Simulation summary

With SG4, we obtain for Sn₃CuAu₂ [Cmcm, orthorhombic] a DOS near EF (about ±0.4 eV) of 0.373 states/eV per atom.
Calculations on a (001) slab of ZnAg₆Au₅ [Immm, orthorhombic] (18.1 Å film) with r2SCAN yield an average nearest-neighbor distance of 2.823 angstrom, a distance between the top and bottom atomic planes of the slab of 16.26 angstrom and a shortest interatomic distance of 2.704 angstrom.
Calculations on a 2D sheet of WAg₂Se₄ with r2SCAN+rVV10 yield an ionization potential (IP) of 5.31 eV.
With MS-PBEl, we obtain for Mn substituting for Ti (site 2 of 2) in NbTi₄HfN₆ [P4/mmm, tetragonal] (1 in 16) (remark: doubtful: it includes the strain energy of another functional's geometry) a substitutional energy of 3.34 eV.
With PBEsol, we obtain for NiCo₄Ru₄Fe [P4/m, tetragonal] (remark: doubtful) a net magnetic moment μ of 0.84 μB/atom.
With rVV10, we obtain for Cd₂Mg₂AsSe₂I [P1, triclinic] (remark: doubtful: it includes the strain energy of another functional's geometry) an enthalpy of mixing ΔH_mix from the I-4 end members Cd₄AsSe₂I and Mg₄AsSe₂I of -7.806 meV per atom.
With PBEsol, we obtain for a (100) slab of BiScS₃ [P2₁/m, monoclinic] (18.3 Å film) a theoretical band gap of 0.66 eV.
Calculations on a (010) slab of ordered CaGa₁.₅Al₀.₅ [Cm, monoclinic] (9.0 Å film) with LDA yield a DOS near EF (about ±0.2 eV) of 0.535 states/eV per atom.
Calculations on a (010) slab of CdTe (cadmium(II) telluride) [Pbca, orthorhombic] (13.8 Å film) with r2SCAN yield an electron affinity χ of 3.78 eV. As measured, CdTe (zinc blende, F-43m) has an electron affinity of 4.28 eV (300 K).
Calculations on Cd substituting for In (site 2 of 2) in ordered Sc₀.₃₇₅In₀.₂₅Al₀.₃₇₅N [R3m, rhombohedral] (25% Cd) with vdW-DF (remark: doubtful) yield a net spin magnetisation per cell of 0.436 μ_B and a maximum atom-resolved spin moment of 0.370 μ_B.
Calculations on Ni₆Pt₂Fe [C2/m, monoclinic] with r2SCAN yield an a of 8.193 angstrom, a lattice parameter b of 3.590 angstrom, a c lattice constant of 7.711 angstrom, a mass density of 12.39 g/cm3, an average nearest-neighbor distance of 2.465 angstrom and a ∠(a, c) of the conventional cell of 109.4 deg.
Calculations on a (110) slab of GaCoMnNb [F-43m, cubic] (4.2 Å film) with PBEsol yield an average nearest-neighbor distance of 2.391 angstrom, a distance between the top and bottom atomic planes of the slab of 2.411 angstrom and a shortest interatomic distance of 2.345 angstrom.
Calculations on the (10-11) surface of Ti2V4W3 [P-3m1] (10.2 Å film) with PBEsol yield a DOS near EF (about ±0.2 eV) of 1.315 states/eV per atom, a spin polarisation near the Fermi level of -3.21 % and a maximum atom-resolved spin moment of 1.235 μ_B.
With r2SCAN+SOC, we obtain for the (100) surface of RbAuS2 [P4/mbm] (15.3 Å film) an ionization potential (IP) of 5.48 eV.
Calculations on a (001) thin film of Bi₂Ni₃Te₂ (about 12 Å thick (on the ordered crystal's own axes), with As for the outermost Bi) with HISS yield a DOS near EF (about ±0.2 eV) of 0.372 states/eV per atom.
Calculations on Ge₂SnCl₈ [C2/m, monoclinic] with rev-vdW-DF2 yield a formation energy per atom of -0.98 eV atom⁻¹.